Simulation summary

When Zr₂S₃ in P3̄1c is calculated with DFT (r2SCAN), the colour CIELAB (L*) is 51, the colour CIELAB (a*) is 23, the colour CIELAB (b*) is -7 and the colour CIELAB (C*) is 24. We ran r2SCAN+rVV10 on ordered InSb₀.₇₅P₀.₂₅ in Pmm2 and found that its volume is 32.1 Å³ per atom.